Relaxed structures from a DFT study of these cases:
- an Al vacancy with added 2 H near the interface of amorphous Al2O3 on amorphous InGaZnO4
- an Al vacancy near the interface of amorphous Al2O3 on amorphous InGaZnO4

They can include metastable forms and reference structures, such as a clean host or a free molecule. Learned potentials proposed many of the starting structures, and made any amorphous part.

A periodic cell (Al51Ga20H2In20O158Zn20, net moment 1 μB), relaxed in r2SCAN:
271
Lattice="11 0 0 0 11 0 0 0 25.6374" pbc="T T T"
O 7.6 9.473 0.212
Ga 8.304 3.731 0.321
O 0.274 9.912 0.277
In 2.572 3.963 0.513
Zn 6.933 0.217 0.722
Zn 3.547 0.532 0.712
O 5.755 7.172 0.687
Ga 5.707 5.288 1.097
O 8.989 5.311 1.068
In 10.96 6.131 1.129
In 3.603 7.513 1.095
O 1.399 7.71 1.129
In 9.424 9.075 1.07
O 5.851 3.217 1.191
O 3.851 5.393 1.323
O 3.071 2.203 1.635
O 9.086 2.65 1.611
Zn 10.989 2.89 1.641
O 3.36 9.782 1.588
O 0.401 0.972 1.761
Zn 1.488 9.624 1.866
O 0.947 4.469 2.145
O 5.797 0.276 2.339
O 9.667 7.509 2.513
O 8.809 10.574 2.502
Ga 5.817 2.098 2.59
O 6.42 5.528 2.873
Zn 8.465 5.788 2.943
Ga 10.385 0.289 3.128
O 4.343 7.688 3.092
Ga 2.849 2.012 3.436
Zn 8.873 2.84 3.528
O 0.41 9.705 3.493
In 4.306 9.87 3.491
O 1.101 6.704 3.675
O 7.18 2.051 3.827
O 4.604 2.663 3.892
Zn 5.011 4.683 3.987
Ga 1.348 4.862 3.952
Ga 10.763 7.94 3.953
O 2.902 0.334 4.121
O 9.37 4.532 4.235
In 7.443 10.915 4.213
O 1.612 2.992 4.322
Zn 2.922 7.093 4.282
In 6.078 7.323 4.305
O 10.103 1.444 4.529
O 3.216 5.156 4.547
O 6.072 9.39 4.451
O 7.969 6.895 5.002
Zn 1.615 10.149 5.033
O 2.995 8.823 5.105
Ga 5.703 2.406 5.521
O 6.181 4.208 5.534
Zn 0.114 2.931 5.637
O 8.816 10.096 5.588
O 10.689 8.097 5.739
O 0.849 4.9 5.868
O 6.592 0.893 5.972
In 8.31 4.984 5.953
O 5.038 6.794 6.087
In 2.781 4.049 6.372
O 4.113 2.327 6.568
In 8.741 8.238 6.646
In 9.832 0.534 6.659
Zn 0.32 6.529 6.737
O 0.883 10.721 6.731
In 3.899 8.29 6.928
O 9.706 2.655 7.037
Zn 2.717 0.901 7.089
O 1.483 2.538 7.156
Zn 5.647 5.367 7.338
O 4.133 10.385 7.314
O 9.439 6.255 7.359
O 1.775 7.668 7.586
O 7.011 8.78 7.729
In 6.365 10.81 7.692
O 7.44 4.438 7.777
Ga 0.821 9.266 7.912
O 3.972 4.503 8.043
O 8.424 0.417 8.268
In 8.053 2.568 8.507
Ga 4.368 2.692 8.531
O 10.112 8.924 8.521
O 6.044 1.912 8.62
In 0.214 3.071 8.759
Zn 8.53 5.548 8.997
O 4.184 8.295 9.027
O 3.299 1.165 9.078
O 5.915 6.078 9.213
Ga 3.861 10.185 9.239
O 10.962 1.055 9.259
O 1.935 9.749 9.376
Zn 2.244 7.58 9.559
In 6.327 8.123 9.586
O 9.432 3.856 9.665
O 5.683 10.418 9.759
Zn 1.624 0.565 10.04
O 1.602 3.919 10.046
Ga 9.96 7.91 10.147
In 9.389 0.098 10.203
Ga 4.645 5.271 10.236
O 8.309 7.039 10.218
O 0.463 6.898 10.319
O 4.5 3.403 10.376
Zn 6.042 1.285 10.516
O 7.989 1.665 10.6
O 3.166 6.377 10.748
Ga 2.862 3.061 11.177
O 9.732 9.348 11.279
O 2.217 1.43 11.64
In 1.187 5.372 11.582
In 8.998 3.091 11.69
O 6.01 8.339 11.693
O 3.521 9.363 11.744
Zn 7.309 6.356 11.941
Ga 4.32 7.48 11.892
O 5.354 5.811 11.96
O 10.293 0.671 12.191
O 5.265 1.042 12.218
O 10.921 3.355 12.346
Zn 5.303 10.122 12.302
O 2.7 4.204 12.607
O 8.102 4.702 12.582
Ga 0.824 1.527 12.795
Ga 10.565 9.894 12.915
O 0.679 8.342 13.218
Ga 2.429 9.112 13.213
Zn 4.305 4.866 13.425
O 8.095 7.507 13.378
O 0.292 5.599 13.486
O 3.405 7.4 13.463
Ga 5.909 1.916 13.647
O 7.801 2.151 13.664
O 1.321 10.744 13.678
O 5.769 3.706 13.893
H 8.753 7.122 14.002
Al 10.941 3.963 14.103
Al 7.606 4.037 14.163
O 6.237 10.143 14.153
O 0.583 2.25 14.44
Ga 6.984 8.502 14.397
O 9.511 10.205 14.41
Al 0.475 7.041 14.455
In 9.276 1.272 14.941
O 9.34 3.679 14.902
O 2.974 9.28 15.061
Al 3.54 7.519 15.288
O 5.28 1.46 15.381
O 4.005 5.68 15.352
O 10.046 7.394 15.353
O 5.651 7.57 15.389
Al 1.729 10.471 15.45
O 7.228 5.147 15.48
O 1.84 6.749 15.519
O 2.954 3.375 15.812
Al 9.693 9.039 15.767
Al 6.157 10.96 15.756
O 0.593 4.253 15.907
Al 2.322 5.06 16.011
Al 5.65 5.762 15.996
Al 1.329 2.487 16.109
O 7.935 8.767 16.066
O 7.767 0.528 16.269
O 2.129 0.929 16.278
O 0.304 9.747 16.301
Al 4.522 2.786 16.416
O 10.497 1.943 16.686
Al 9.818 3.676 16.707
H 9.254 6.078 16.679
O 5.473 9.772 16.882
O 5.509 4.153 16.997
Al 6.547 8.255 17.02
O 8.102 3.009 17.289
O 9.126 5.308 17.271
O 3.765 7.683 17.251
Al 7.262 4.58 17.366
O 6.557 6.474 17.502
Al 7.857 1.347 17.833
O 2.219 5.281 17.807
Al 4.091 9.309 17.841
O 2.621 10.137 17.813
O 4.214 1.847 17.878
Al 0.835 9.604 18.005
Al 2.565 1.006 18.125
O 1.537 2.594 18.064
Al 2.59 6.907 18.317
O 1.152 7.891 18.415
O 10.405 3.682 18.538
Al 10.851 1.845 18.622
O 10.088 9.172 18.636
O 6.469 0.632 18.674
O 0.773 0.22 18.823
Al 1.161 4.266 18.821
O 6.855 8.568 18.769
O 9.251 0.969 18.854
Al 7.195 6.801 19.19
O 7.45 4.814 19.256
Al 10.594 7.537 19.321
Al 5.059 1.576 19.439
Al 9.357 5.026 19.355
O 8.942 6.836 19.467
O 4.555 9.363 19.626
O 0.154 5.772 19.676
Al 9.436 10.425 19.689
Al 6.383 10.029 19.784
O 3.26 0.954 19.912
O 3.416 6.772 19.877
O 0.457 1.954 20.429
O 2.038 4.138 20.387
O 5.923 6.429 20.386
O 5.918 2.842 20.468
O 7.962 10.292 20.576
Al 1.001 0.231 20.687
Al 6.116 4.654 20.747
Al 4.823 7.804 20.729
O 5.506 0.393 20.869
O 2.131 9.819 20.895
Al 3.784 10.565 20.935
O 9.59 4.41 21.002
Al 2.922 5.539 21.041
O 0.11 7.988 20.993
O 10.466 10.388 21.098
Al 1.406 2.899 21.513
O 6.171 8.821 21.474
Al 10.987 5.506 21.645
O 4.337 4.664 21.688
Al 6.513 1.648 21.827
Al 1.724 8.299 21.846
O 1.608 6.398 21.922
O 3.6 8.12 22.046
Al 7.572 9.629 22.162
O 8.183 2.237 22.273
O 7.111 4.82 22.306
Al 8.692 4.008 22.41
O 1.007 0.562 22.515
O 2.777 2.421 22.552
O 0.549 3.97 22.601
O 3.874 10.882 22.784
O 9.838 6.023 22.908
Al 10.618 10.286 22.893
O 6.944 0.09 23.049
Al 4.161 3.429 22.954
O 9.069 9.098 22.978
O 5.604 2.425 23.154
Al 2.49 0.828 23.338
O 0.822 8.965 23.323
Al 6.593 5.742 23.735
O 5.034 6.404 23.706
Al 9.319 7.462 23.707
Al 4.17 7.873 23.677
Al 5.334 10.787 23.795
Al 8.644 1.629 23.889
O 9.304 3.522 24.139
O 9.99 0.508 24.195
O 7.617 7.147 24.174
Al 0.104 3.909 24.286
O 5.373 9.086 24.287
O 4.07 3.509 24.72
O 2.831 8.022 24.77
O 2.14 0.505 24.989
Al 5.703 2.637 25.048
Al 1.054 8.409 25.039
O 6.723 4.582 25.108
O 5.179 0.806 25.245
O 7.496 1.929 25.21
O 0.993 5.128 25.173
O 10.29 7.661 25.193
Al 6.6 8.189 25.214
O 0.552 2.557 25.324
Al 0.442 0.738 25.54

A periodic cell (Al51Ga20H2In20O158Zn20, net moment 1 μB), relaxed in r2SCAN:
271
Lattice="11 0 0 0 11 0 0 0 25.6374" pbc="T T T"
O 7.582 9.489 0.217
O 0.292 9.927 0.245
Ga 8.312 3.764 0.319
In 2.581 3.955 0.495
Zn 6.97 0.26 0.702
Zn 3.562 0.552 0.693
O 5.724 7.19 0.67
In 9.42 9.103 1.043
Ga 5.699 5.302 1.08
O 8.984 5.337 1.105
In 3.592 7.521 1.071
O 1.405 7.732 1.141
O 5.845 3.232 1.176
In 10.963 6.157 1.192
O 3.845 5.394 1.315
O 3.079 2.213 1.647
O 9.092 2.668 1.607
Zn 10.994 2.898 1.64
O 3.35 9.817 1.591
O 0.413 0.977 1.744
Zn 1.474 9.658 1.849
O 0.936 4.467 2.188
O 5.818 0.293 2.355
O 8.78 10.628 2.435
O 9.629 7.564 2.529
Ga 5.794 2.127 2.578
O 6.391 5.552 2.868
Zn 8.443 5.831 2.958
Ga 10.353 0.318 3.078
O 4.298 7.701 3.08
Ga 2.826 2.039 3.442
Zn 8.852 2.893 3.505
O 0.381 9.742 3.486
In 4.264 9.885 3.488
O 1.018 6.717 3.68
O 7.164 2.102 3.812
O 4.582 2.693 3.885
Zn 4.966 4.708 3.966
Ga 1.312 4.876 3.977
Ga 10.717 7.998 3.965
O 2.891 0.367 4.141
In 7.359 10.933 4.112
Zn 2.847 7.121 4.222
O 9.357 4.563 4.258
In 6.025 7.326 4.284
O 1.624 3.01 4.394
O 10.103 1.485 4.478
O 6.013 9.393 4.469
O 3.181 5.199 4.551
O 7.926 6.899 4.975
Zn 1.583 10.209 5.024
O 2.918 8.834 5.08
O 8.757 10.077 5.444
Ga 5.67 2.44 5.509
O 6.141 4.242 5.528
Zn 0.1 2.988 5.683
O 10.64 8.142 5.763
O 6.549 0.909 5.915
O 0.827 4.936 5.892
In 8.267 4.999 5.955
O 5.033 6.822 6.101
In 2.766 4.075 6.38
In 9.751 0.564 6.458
O 4.092 2.35 6.576
In 8.654 8.249 6.566
Zn 0.26 6.555 6.742
O 0.812 10.777 6.716
In 3.84 8.3 6.881
O 9.69 2.647 7.021
Zn 2.68 0.959 7.084
O 1.457 2.586 7.224
O 4.075 10.411 7.247
Zn 5.613 5.383 7.352
O 9.379 6.31 7.382
O 1.712 7.703 7.589
In 6.305 10.82 7.617
O 7.007 8.806 7.731
O 7.41 4.433 7.769
Ga 0.798 9.318 7.885
O 3.951 4.52 8.044
O 8.396 0.417 8.091
In 8.036 2.549 8.472
O 6.026 1.921 8.63
Ga 4.352 2.722 8.56
O 10.092 9.064 8.591
In 0.196 3.077 8.836
Zn 8.464 5.53 9.025
O 4.153 8.323 8.969
O 3.274 1.182 9.08
O 5.924 6.08 9.236
Ga 3.837 10.228 9.159
O 1.929 9.784 9.344
O 10.928 1.121 9.515
Zn 2.28 7.633 9.553
In 6.276 8.14 9.577
O 9.366 3.803 9.659
O 5.654 10.417 9.674
In 9.338 10.91 9.921
Zn 1.629 0.544 10.113
O 1.551 3.968 10.142
Ga 9.982 7.903 10.104
O 8.336 7.064 10.214
Ga 4.702 5.276 10.329
O 4.452 3.42 10.4
O 0.515 6.975 10.361
Zn 6.048 1.207 10.51
O 8.015 1.456 10.533
O 3.217 6.422 10.754
Ga 2.807 3.067 11.236
O 9.802 9.391 11.262
O 2.195 1.416 11.696
In 8.996 2.882 11.662
In 1.334 5.518 11.655
O 5.966 8.399 11.658
O 3.45 9.334 11.852
O 5.426 5.861 12.016
Zn 7.435 6.409 12.004
Ga 4.321 7.512 11.954
O 5.235 1.042 12.211
O 10.842 3.428 12.373
O 8.097 4.609 12.413
Zn 5.222 10.119 12.405
O 2.782 4.269 12.613
O 10.187 1.188 12.722
Ga 9.87 8.911 13.042
Ga 1.024 1.219 13.071
O 8.341 7.774 13.218
Ga 2.332 9.054 13.314
O 0.583 8.183 13.363
Zn 4.374 4.897 13.459
O 0.357 5.545 13.543
O 3.341 7.307 13.482
Ga 5.881 1.914 13.644
O 7.755 2.112 13.599
O 1.517 10.676 13.9
O 5.825 3.714 13.969
Al 7.675 3.954 13.999
O 6.301 10.124 14.142
Al 0.015 3.921 14.152
O 1.007 2.459 14.368
Ga 7.177 8.53 14.401
O 9.543 10 14.474
Al 0.493 6.906 14.648
In 9.3 1.13 14.775
O 9.359 3.636 14.864
O 7.356 5.444 15.005
H 8.109 6.047 15.096
O 3.084 9.182 15.117
Al 3.613 7.469 15.314
O 5.293 1.417 15.368
O 4.137 5.681 15.369
O 5.784 7.573 15.36
O 1.932 6.691 15.608
O 10.136 7.274 15.647
Al 1.922 10.398 15.662
Al 6.184 10.926 15.737
O 3.071 3.388 15.844
Al 5.803 5.775 15.944
O 0.628 4.247 16.01
Al 9.8 8.959 15.962
Al 1.424 2.492 16.11
Al 2.448 5.03 16.069
O 8.014 8.707 16.134
O 7.809 0.476 16.197
O 2.259 0.965 16.306
Al 4.62 2.767 16.401
O 0.409 9.702 16.387
O 10.553 1.856 16.521
Al 9.816 3.538 16.698
O 5.754 4.123 16.788
H 9.327 5.988 16.791
O 5.52 9.746 16.87
Al 6.577 8.221 17.016
O 9.028 5.152 17.217
O 8.099 2.898 17.306
O 3.897 7.628 17.292
O 6.681 6.378 17.463
Al 7.295 4.44 17.62
O 2.698 10.135 17.706
Al 7.914 1.221 17.796
O 2.479 5.207 17.838
Al 4.152 9.273 17.849
O 4.312 1.93 17.918
Al 2.651 1.03 18.141
O 1.564 2.576 18.061
Al 0.934 9.578 18.092
Al 2.704 6.855 18.368
O 10.358 3.512 18.528
Al 10.904 1.779 18.648
O 1.357 7.941 18.569
O 6.513 0.555 18.653
Al 1.176 4.284 18.698
O 10.186 9.096 18.65
O 0.873 0.205 18.849
O 9.325 0.836 18.78
O 6.844 8.509 18.763
O 0.156 5.734 18.986
Al 7.254 6.784 19.207
Al 9.494 5.024 19.288
Al 10.705 7.441 19.324
O 7.516 4.743 19.362
O 8.983 6.808 19.401
Al 5.13 1.517 19.466
O 4.575 9.321 19.629
Al 9.475 10.328 19.692
Al 6.401 9.982 19.798
O 3.356 0.875 19.878
O 3.472 6.723 19.956
O 1.935 4.221 20.37
O 5.969 6.386 20.375
O 0.476 1.926 20.46
O 6 2.8 20.466
O 7.991 10.223 20.554
Al 0.984 0.205 20.735
Al 6.176 4.618 20.8
Al 4.862 7.761 20.752
O 5.57 0.348 20.881
O 2.079 9.762 20.87
O 9.803 4.672 21.002
Al 3.774 10.467 20.951
Al 2.978 5.471 21.089
O 0.122 7.481 21.054
O 10.447 10.399 21.118
Al 1.331 2.99 21.505
O 6.217 8.775 21.476
O 4.409 4.576 21.659
Al 6.606 1.647 21.826
Al 1.678 8.179 21.798
Al 0.086 5.777 21.853
O 3.631 8.242 22.014
O 1.856 6.283 22.181
Al 7.598 9.618 22.162
O 8.271 2.334 22.267
O 7.203 4.854 22.319
Al 8.871 4.176 22.422
O 2.732 2.441 22.508
O 1.016 0.485 22.554
O 0.506 3.99 22.67
O 3.885 10.921 22.771
Al 4.167 3.367 22.929
Al 10.621 10.253 22.894
O 6.991 0.103 23.03
O 9.073 9.081 23.011
O 5.629 2.393 23.141
O 9.814 5.934 23.129
Al 2.493 0.848 23.321
O 0.785 8.874 23.296
O 5.039 6.439 23.628
Al 4.16 7.91 23.642
Al 6.594 5.763 23.722
Al 9.297 7.464 23.778
Al 5.359 10.827 23.765
Al 8.709 1.716 23.887
O 10.01 0.537 24.207
O 9.33 3.538 24.212
O 7.596 7.168 24.202
Al 0.113 3.957 24.348
O 5.37 9.121 24.265
O 4.076 3.483 24.694
O 2.841 8.05 24.769
O 2.164 0.543 24.982
Al 5.724 2.641 25.032
Al 1.059 8.404 25.027
O 6.715 4.613 25.108
O 5.207 0.814 25.247
O 7.513 1.955 25.196
O 1.004 5.17 25.237
O 10.282 7.674 25.244
Al 6.572 8.222 25.21
O 0.603 2.592 25.352
Al 0.458 0.758 25.511

A periodic cell (Al51Ga20H2In20O158Zn20, net moment 1 μB), relaxed in r2SCAN:
271
Lattice="11 0 0 0 11 0 0 0 25.6374" pbc="T T T"
O 7.573 9.486 0.207
O 0.272 9.912 0.228
Ga 8.302 3.76 0.312
In 2.566 3.946 0.498
Zn 6.951 0.257 0.678
Zn 3.541 0.542 0.673
O 5.711 7.193 0.675
In 9.407 9.085 1.039
Ga 5.686 5.301 1.079
O 8.97 5.329 1.111
In 3.573 7.514 1.072
O 1.383 7.721 1.132
O 5.824 3.221 1.174
In 10.95 6.14 1.181
O 3.83 5.389 1.308
O 3.06 2.196 1.644
O 9.077 2.659 1.603
Zn 10.98 2.879 1.632
O 3.335 9.811 1.585
O 0.396 0.957 1.732
Zn 1.457 9.649 1.836
O 0.927 4.45 2.182
O 5.817 0.277 2.346
O 8.78 10.602 2.442
O 9.627 7.55 2.527
Ga 5.791 2.11 2.572
O 6.378 5.539 2.869
Zn 8.436 5.815 2.967
Ga 10.352 0.296 3.081
O 4.282 7.691 3.081
Ga 2.823 2.015 3.44
Zn 8.846 2.873 3.504
O 0.387 9.725 3.491
In 4.255 9.869 3.483
O 1.019 6.696 3.68
O 7.155 2.083 3.814
O 4.579 2.669 3.886
Zn 4.967 4.683 3.973
Ga 1.31 4.856 3.975
Ga 10.72 7.979 3.961
O 2.883 0.345 4.147
In 7.357 10.909 4.108
Zn 2.843 7.1 4.234
O 9.352 4.54 4.262
In 6.013 7.307 4.287
O 1.62 2.991 4.389
O 10.099 1.462 4.481
O 6.007 9.374 4.459
O 3.18 5.177 4.552
O 7.917 6.869 4.974
Zn 1.579 10.184 5.041
O 2.915 8.811 5.097
O 8.755 10.049 5.444
Ga 5.679 2.413 5.505
O 6.143 4.218 5.535
Zn 0.103 2.958 5.683
O 10.636 8.111 5.761
O 6.557 0.881 5.919
O 0.83 4.91 5.897
In 8.27 4.971 5.965
O 5.031 6.799 6.109
In 2.77 4.043 6.378
In 9.746 0.535 6.462
O 4.105 2.322 6.58
In 8.65 8.216 6.557
Zn 0.262 6.532 6.747
O 0.805 10.742 6.739
In 3.837 8.276 6.896
O 9.7 2.617 7.03
Zn 2.699 0.93 7.101
O 1.467 2.549 7.222
O 4.08 10.385 7.272
Zn 5.619 5.355 7.357
O 9.38 6.285 7.391
O 1.705 7.678 7.619
In 6.312 10.797 7.624
O 7.014 8.782 7.728
O 7.422 4.402 7.782
Ga 0.805 9.298 7.927
O 3.954 4.493 8.044
O 8.405 0.389 8.106
In 8.05 2.52 8.5
O 6.037 1.893 8.642
Ga 4.365 2.701 8.564
O 10.105 9.044 8.647
In 0.198 3.047 8.828
Zn 8.488 5.49 9.047
O 4.16 8.29 8.983
O 3.293 1.163 9.1
O 5.941 6.052 9.24
Ga 3.848 10.194 9.192
O 1.943 9.766 9.376
O 10.925 1.113 9.567
Zn 2.292 7.579 9.576
In 6.29 8.109 9.57
O 9.372 3.749 9.686
O 5.671 10.381 9.686
In 9.35 10.869 9.938
Zn 1.643 0.536 10.122
O 1.544 3.932 10.147
O 8.356 7.033 10.236
Ga 9.995 7.888 10.167
Ga 4.723 5.263 10.348
O 4.476 3.407 10.408
O 0.533 6.968 10.42
Zn 6.056 1.178 10.513
O 8.023 1.41 10.56
O 3.244 6.397 10.784
Ga 2.827 3.071 11.229
O 9.819 9.376 11.318
O 2.159 1.448 11.699
In 9.093 2.739 11.726
In 1.245 5.458 11.696
O 6.022 8.346 11.662
O 3.527 9.343 11.839
O 5.468 5.839 12.037
Zn 7.468 6.46 12.034
Ga 4.344 7.496 11.962
O 5.291 1.01 12.234
O 10.707 3.869 12.357
O 8.189 4.61 12.412
Zn 5.325 10.081 12.422
O 2.782 4.27 12.61
O 10.166 1.091 12.749
Ga 0.983 1.231 13.072
Ga 9.905 8.995 13.123
O 8.432 7.776 13.269
Ga 2.418 9.118 13.315
Zn 4.372 4.889 13.464
O 3.372 7.347 13.506
O 0.629 8.312 13.482
Ga 5.933 1.931 13.634
O 7.81 2.141 13.642
O 0.486 5.693 13.7
O 5.878 3.738 13.906
O 1.619 10.746 13.894
Al 7.723 3.989 14.032
Al 0.015 4.072 14.21
O 6.39 10.081 14.152
O 0.96 2.562 14.293
Ga 7.263 8.481 14.473
O 9.556 9.965 14.635
Al 0.662 7.052 14.734
In 9.34 1.102 14.789
O 9.372 3.743 14.891
O 7.374 5.468 15.044
O 3.191 9.246 15.109
Al 3.726 7.525 15.329
O 5.34 1.425 15.353
O 4.165 5.692 15.356
O 5.784 7.581 15.369
H 8.135 5.696 15.614
Al 2.011 10.451 15.641
O 2.04 6.794 15.736
Al 6.214 10.917 15.717
O 3.1 3.409 15.816
O 10.309 7.348 15.871
O 0.696 4.311 16.023
Al 5.814 5.763 15.973
Al 1.418 2.55 16.064
Al 2.502 5.065 16.079
O 7.843 0.413 16.217
O 8.053 8.601 16.216
Al 9.805 9.076 16.245
O 2.263 1.029 16.28
O 0.518 9.723 16.349
Al 4.636 2.768 16.39
H 9.866 6.613 16.353
O 10.551 1.912 16.482
Al 9.732 3.576 16.734
O 5.762 4.112 16.793
O 5.555 9.761 16.866
Al 6.555 8.204 17.051
O 8.94 5.14 17.24
O 8.052 2.836 17.319
O 3.953 7.676 17.323
O 6.605 6.393 17.497
Al 7.303 4.405 17.657
O 2.759 10.201 17.681
Al 7.9 1.181 17.805
O 4.331 1.939 17.906
O 2.53 5.222 17.853
Al 4.197 9.32 17.867
O 1.569 2.6 18.045
Al 1.024 9.623 18.045
Al 2.67 1.087 18.12
Al 2.718 6.891 18.344
O 10.126 9.123 18.412
O 10.366 3.518 18.518
Al 10.911 1.797 18.634
Al 1.166 4.315 18.647
O 1.366 7.995 18.558
O 6.502 0.543 18.67
O 0.881 0.212 18.822
O 9.341 0.823 18.752
O 6.819 8.518 18.791
O 0.145 5.778 18.856
Al 9.473 5.078 19.163
Al 7.233 6.779 19.216
Al 10.699 7.456 19.249
O 7.466 4.774 19.39
O 8.971 6.866 19.381
Al 5.135 1.537 19.467
O 4.568 9.357 19.647
Al 9.472 10.301 19.629
Al 6.396 9.99 19.822
O 3.355 0.917 19.87
O 3.448 6.758 19.955
O 0.464 1.914 20.442
O 1.877 4.256 20.35
O 5.952 6.416 20.41
O 5.989 2.819 20.464
O 8.009 10.22 20.54
Al 0.986 0.198 20.705
Al 6.161 4.64 20.806
Al 4.845 7.785 20.76
O 5.568 0.375 20.89
O 9.791 4.727 20.913
O 2.102 9.777 20.852
Al 3.778 10.514 20.943
O 0.137 7.503 20.973
O 10.475 10.323 21.04
Al 2.951 5.487 21.069
Al 1.291 3.009 21.478
O 6.199 8.816 21.485
O 4.375 4.584 21.648
Al 6.6 1.678 21.826
Al 0.054 5.806 21.788
Al 1.682 8.183 21.77
O 3.614 8.227 22.026
O 8.274 2.349 22.247
O 1.817 6.282 22.164
Al 7.596 9.639 22.157
O 7.202 4.856 22.317
Al 8.896 4.208 22.369
O 0.99 0.468 22.523
O 2.685 2.46 22.5
O 0.413 3.969 22.637
O 3.868 10.944 22.762
Al 4.137 3.375 22.922
Al 10.612 10.236 22.851
O 6.987 0.119 23.027
O 9.069 9.086 22.99
O 5.611 2.414 23.134
O 9.787 5.956 23.067
Al 2.46 0.855 23.302
O 0.771 8.859 23.269
O 5.034 6.435 23.641
Al 4.147 7.9 23.649
Al 6.591 5.756 23.721
Al 9.281 7.467 23.76
Al 5.346 10.83 23.751
Al 8.702 1.733 23.872
O 9.996 0.535 24.176
O 9.309 3.554 24.212
O 7.585 7.17 24.199
Al 0.096 3.938 24.335
O 5.353 9.124 24.262
O 4.05 3.476 24.689
O 2.823 8.043 24.769
O 2.14 0.532 24.962
Al 5.707 2.646 25.026
Al 1.04 8.392 25.009
O 6.697 4.612 25.114
O 5.191 0.814 25.235
O 7.5 1.958 25.183
O 0.988 5.152 25.222
O 10.268 7.659 25.225
Al 6.555 8.221 25.206
O 0.581 2.575 25.341
Al 0.433 0.742 25.494
